First-principles data

formula; symmetry; system; theory; atomic volume [Å3/atom]
AlB3N4; Imm2; at 4 GPa; GFN1-xTB (tight binding); 10